| formula | space group | system | method | lowest ω_opt(Γ) (< 0 if imaginary) [1/cm] |
|---|---|---|---|---|
| V5Pd | #65 | at a pressure of 1.5 GPa | r2SCAN meta-GGA | 145.6 |